Crystal  Space group  Theory  Shear modulus [GPa]  Elastic modulus [GPa]
cubic VRuIr$_{6}$  Pm$\bar{3}$m, cubic  r2SCAN meta-GGA  234  574
cubic Sr$_{16}$Ni$_{13}$H$_{48}$  Fm$\bar{3}$m, cubic  DFT (PBEsol)  44  111
InSnTe2  P4/mmm  r²SCAN+rVV10  19  50
NaCu2VO4  I-42m  r²SCAN+U  24  65
tetragonal Ga$_{3}$AlN$_{4}$  I$\bar{4}$2m, tetragonal  r2SCAN meta-GGA  117  293
orthorhombic LiMgAlO$_{3}$  Imm2, orthorhombic  r2SCAN meta-GGA  135  319
Lu4Cu3ZnSn4  P63/mmc  r2SCAN meta-GGA  55  136
triclinic Mn$_{5}$Ti$_{4}$O$_{18}$  P$\bar{1}$, triclinic  r2SCAN meta-GGA  74  195
rhombohedral SrPt$_{2}$Si  R$\bar{3}$m, rhombohedral  r2SCAN meta-GGA  29  80
tetragonal Zr$_{2}$TiGeO$_{8}$  I$\bar{4}$2m, tetragonal  r2SCAN meta-GGA  85  228
rhombohedral GaCr(BO$_{3}$)$_{2}$  R$\bar{3}$, rhombohedral  r²SCAN+U  122  308
MgTaN2  P63/mmc  r2SCAN meta-GGA  168  408